DFT results

InCuCl$_{4}$ (space group I-4, tetragonal)
functional: HSE06 hybrid DFT
computed band gap: 2.89 eV

V$_{4}$CrCoO$_{12}$ (space group P1, triclinic)
functional: HSE06 hybrid DFT
computed band gap: 1.57 eV

TiRb$_{3}$F$_{8}$ (space group Cmcm, orthorhombic)
functional: HSE06 hybrid DFT
computed band gap: 4.46 eV

AmBa$_{2}$SbO$_{6}$ (space group R-3, rhombohedral)
functional: HSE06 hybrid DFT
computed band gap: 2.71 eV